DFT results

DD-PBE0 on HSE06 geometries run on 2H-aluminum nitride, Ti replacing Al neighboring Hf replacing Al, charge +1, spin 1/2, about Cs symmetry, nucleus: Al with 4 N at 1.88 to 1.93 Å, 2.99 Å from the atom with the most spin (remark: the isotropic part lacks core polarization) finished: isotropic ²⁷Al hyperfine coupling a = 23.6 MHz, axial ²⁷Al hyperfine coupling b (A∥ = a + 2b) = 1.08 MHz